Computed values

With hybrid DFT (HSE06), we obtain for a nearest-neighbor $\mathrm{H_{i}}$–$\mathrm{Be_{B}}$ pair in h-boron nitride a spin magnetic moment in the 0 charge state of 0 μ_B and a spin magnetic moment in the -2 charge state of 0 μ_B.
With DFT (r2SCAN), we obtain for the (210) face of Y$_{3}$GaC (#221) (top layer a half-occupied layer of YGa, then Y$_{2}$C) a surface energy per unit area of 1.51 J/m^2.
With DFT (r2SCAN), we obtain for the (001) surface of Gd4Al4O11 (Pm) (ending in 2 O over Gd, Al2O and O, from the bulk band edges) an ionization potential of 3.63 eV.
With DFT (r2SCAN), we obtain for the (001) surface of Ca5Cu6O12 (P2/c) (ending in half a plane of Cu over O and Ca) a shift of the outer Cu atoms toward the vacuum, relative to the slab midplane of -0.51 Å.